{"formula": "NaSrP", "sg": "P-62m", "xc": "HSEsol", "formation energy per atom [eV atom⁻¹]": -0.9}